Calculated properties

InN2H5F2 (P21/c, No. 14), hole carriers | HSE06 + SOC | Seebeck coefficient at 900 K (doping 1e+18 per cm³): 751 μV/K | Seebeck coefficient at 900 K (doping 1e+19 per cm³): 552 μV/K | Seebeck coefficient at 900 K (doping 1e+20 per cm³): 354 μV/K | Seebeck coefficient at 900 K (doping 1e+21 per cm³): 153 μV/K
La(SeO3)F (P-1) | hybrid DFT (HSE06) | electronic permittivity: 2.68 | refractive index: 1.64 | birefringence: 0.195 | reflectance below the gap: 0.058 | electronic polarisability: 9.89 Å³ per formula unit
Cu2BaF8 (C2, No. 5) | DFT (r2SCAN) | refractive indices for light polarised (at θ = 76° from z and φ = 0° from x): 1.717 | refractive indices for light polarised (along b): 1.884 | refractive indices for light polarised (at θ = 14° from z and φ = 180° from x): 2.003
RhF4 (Fdd2, No. 43), at 300 K | DFT (r2SCAN) | frequency below which heat is carried in 100 nm grains (50%): 57 cm-1 | frequency below which heat is carried in 100 nm grains (90%): 137 cm-1
VTaBa2O6 (I4/mmm, No. 139) | r2SCAN+U | nearest neighbours (Ta–O): 1.99 Å | nearest neighbours (V–O): 2.02 Å | nearest neighbours (Ba–O): 2.84 Å
GaKP4O12 (C2/m, No. 12) | DFT (r2SCAN) | electronic permittivity: 2.30 | ionic permittivity: 3.00 | refractive index: 1.52 | birefringence: 0.015 | reflectance below the gap: 0.042 | electronic polarisability: 18.8 Å³ per formula unit
BeZn4S5 (I-4m2, No. 119) | DFT (r2SCAN) | strongest infrared line: 427 cm-1 | strongest infrared line's intensity: 1236 km/mol | total infrared intensity: 3530 km/mol | highest polar longitudinal frequency: 581 cm-1
PrOI (P4/nmm, No. 129), free carriers (electrons) | hybrid DFT (HSE06) | Seebeck coefficient at 600 K (doping 1e+18 per cm³): -751 μV/K | Seebeck coefficient at 600 K (doping 1e+19 per cm³): -553 μV/K | Seebeck coefficient at 600 K (doping 1e+20 per cm³): -355 μV/K | Seebeck coefficient at 600 K (doping 1e+21 per cm³): -160 μV/K